Computed values

1. amorphous SiO2 with 4.1 OH per nm², etch step (*O)3SiF + HF(g) + iPrOH(g) → (*O)2SiF2 + *OH + CH3(CH(CH3)(OH))(g) (HF breaking the Si-O back bond, with iPrOH as the proton's relay), at the Si that starts bonded to F at 1.58, O at 1.60, O at 1.61 and O at 1.63 Å, whose 1.61 Å bond breaks, 1.45 nm² cell: rev-vdW-DF2//r²SCAN+rVV10 (remark: not checked against measurements; one patch of a glass that a learned potential made; one site of one small amorphous model; the reference surface relaxed to a lower form; the surface is metastable, as it has a lower form) co-adsorption energy of both molecules before reaction (negative if bound) -1.29 eV, reaction energy (from the separated reactants to the separated products) -1.31 eV, reaction energy (from the separated reactants to the adsorbed products, before desorption) -1.97 eV, desorption energy of the gaseous product 0.66 eV